hybrid DFT (HSE06) predicts that the (110) surface of TiW4 (I4/m) (14.9 Å film) has a calculated band gap of 0.0 eV.

HISS predicts that Sn2Pb3SeTe4 (Imm2) has a calculated band gap of 0.6 eV.

hybrid DFT (HSE06) gives Ta2RhNi8 (P-1) a calculated band gap of 0.0 eV.

DFT (PBEsol) predicts that In4Ag3LiBa2 (P-4m2) has a calculated band gap of 0.0 eV.

DFT (PBEsol) gives an Al5Y4La(1 0 1) slab (P4/mmm) (film thickness 10.6 Å) a calculated band gap of 0.0 eV.

hybrid DFT (HSE06) predicts that a (110) film of HfTiNbSn (about 12 Å thick, with In for the outermost Sn) has a calculated band gap of 0.0 eV.

DFT (PBEsol) predicts that the (110) surface of Zr2InAl (P4/mmm) (8.6 Å film) has a calculated band gap of 0.0 eV.

hybrid DFT (HSE06) predicts that an Au2Y(0 0 1) slab (I4/mmm) (film thickness 17.9 Å) has a calculated band gap of 0.0 eV.